Simulation summary

Formula & Space group & System & Method & Remark & Interstitial P–vacancy binding energy without zero-point correction (positive = attractive) [eV] & Interstitial P–vacancy binding energy including zero-point energy (positive = attractive) [eV] \\
\hline
Mo (molybdenum) & Im$\bar{3}$m & vacancy-trapped phosphorus, P coordinated by 14 Mo & r2SCAN & not checked against measurements & 6.92 & 6.97 \\
RuAl (ruthenium aluminide) & Pm$\bar{3}$m & V_Ru–P complex, P coordinated by 7 Ru and 4 Al, one Al displaced from its lattice site onto the Ru sublattice & r2SCAN & not checked against measurements & 4.81 & 4.86 \\